Computed values

* NdAu2Sn2 in I4/mmm, no. 139: rSCAN density of states within about 0.2 eV of the Fermi level 1.091 states/eV per atom, spin polarisation near the Fermi level 71.20 %, largest spin moment on one atom 3.021 μB
* GeSi3O8 in Pmmm, +0.75% shear strain between [001] and [100]: rigid-ion Morse (force field) energy relative to the unstrained cell 0.162 meV/atom, shear stress 0.825 GPa
* Cd5MnSe2Te4 in Cm, no. 8: revTPSS (remark: doubtful: it includes the strain energy of another functional's geometry) energy of formation -0.38 eV/atom
* K3As5O9 in P31m, no. 157: DFT-LDA (remark: doubtful) hole mass (harmonic mean over directions) 1.952 m_e